formula; symmetry; system; theory; Co–Al distance (4th to 6th nearest Al atoms) [angstrom]; k_stretch(Co–Al) for the 4th–6th nearest Al [eV/Å²]
wurtzite aluminium nitride; #186; point defect Coᵢ, charge +1, 2 unpaired electrons; DFT (PBEsol); 2.42; 4.0